First-principles data

DFT (PBEsol) run on Cs2CdGeTe4 (space group I-42m) finished: hole mass (harmonic mean over directions) = 0.465 m_e, shear modulus (Hill average) = 7.42 GPa, Young's modulus (Hill average) = 19.44 GPa, elastic constant C11 = 28.38 GPa, elastic constant C12 = 10.75 GPa
DFT-LDA run on TaCoNiSi3 (space group R3m), (11-20) surface, 7.7 Å film (remark: doubtful: it includes the strain energy of another functional's geometry) finished: surface energy = 2.42 J/m2
vdW-DF2 run on K₂LiAlH₆ (space group Fm-3m, No. 225), neutral lithium-site vacancy (V_Li), supercell size: 40 atoms, reference: pure elements finished: formation energy = 3.04 eV
BEEF-vdW run on Ti2V2Cu (space group Fmmm) finished: density of states within about 0.4 eV of the Fermi level = 1.258 states/eV per atom
BEEF-vdW run on Ca₂AuZn₄Si₃ (space group P-4m2, No. 115), hafnium incorporated on the calcium sublattice (Hf_Ca), on 1 of 8 sublattice sites finished: density of states within about 0.4 eV of the Fermi level = 0.259 states/eV per atom
r2SCAN meta-GGA run on Sc₂TiRu₃Si₃ (space group Amm2, No. 38) finished: volume = 14.9 Å³/atom
PET-MAD-S 1.6 (machine-learned potential) run on Ba₂PdO₂F₂ (space group I4/mmm, No. 139), rubidium incorporated on the barium sublattice (Rb_Ba), on 1 of 10 sublattice sites finished: substitution energy = 4.01 eV
HSEsol run on Co₃GaGe₂ (space group P6/mmm, No. 191) finished: density of states within about 0.4 eV of the Fermi level = 0.254 states/eV per atom, spin polarisation near the Fermi level = -20.43 %, largest spin moment on one atom = 1.251 μB